DFT results

SrAuGa (Imm2, orthorhombic) by r2SCAN+rVV10 => shear modulus 24 GPa, Young's modulus 63 GPa
ScTe5 (Cmcm) by r2SCAN+rVV10 => shear modulus 12 GPa, Young's modulus 31 GPa